Simulation summary

Within PBEsol, CaY2O4 in Cmcm, orthorhombic is found to have a volume of 14 Å³ per atom.

LaAg2Al2 in I4/mmm, tetragonal (at 1.5 GPa) was studied in r2SCAN, where its volume equals 21 Å³ per atom.